r2SCAN molecular dynamics run on HF-treated Si(110) (starting termination of one H per top Si, uptake of 3.2 HF per nm²), recoil ejection of H from the surface, kick along the outward normal to the H atom, which has 1 H-Si bond to the surface and lies 0.03 Å below the highest atom, 1.25 nm² cell at 0 K, one trajectory after a recoil of 4.369 eV finished: restoring force F acting on the recoiling H atom at 1.92 fs = 2.61 eV/Å, restoring force F acting on the recoiling H atom at 4.2 fs = 2.76 eV/Å, restoring force F acting on the recoiling H atom at 7.23 fs = 1.43 eV/Å, restoring force F acting on the recoiling H atom at 11.25 fs = 0.70 eV/Å, restoring force F acting on the recoiling H atom at 18.03 fs = 0.25 eV/Å